Computed values

At the DFT (r2SCAN) level, Mg$_{2}$Hf$_{2}$Sc intermetallic (#139) shows a mean density of states in a window of roughly ±0.2 eV centred on E$_{F}$ of 0.872 states/eV per atom, a G$_{Hill}$ of 37.53 GPa, a Hill-averaged Young's modulus of 95.01 GPa, an elastic tensor component C$_{11}$ of 119.0 GPa, an elastic tensor component C$_{12}$ of 39.58 GPa and an elastic tensor component C$_{13}$ of 50.72 GPa.

At the DFT (LDA) level, barium lithium silicide (BaLiSi) (#194) (using the BaZnSi cell parameters) shows a mean density of states in a window of roughly ±0.2 eV centred on E$_{F}$ of 0.932 states/eV per atom.